Simulation summary

crystal & functional & minimum distance across the interface d$_{min}$ [Å] & interface dipole [eV] \\
\hline
film of Mg(10$\bar{1}$0) on Fe$_3$Al$_2$Si$_3$(001) & r²SCAN+rVV10 & 2.53 & -0.878 \\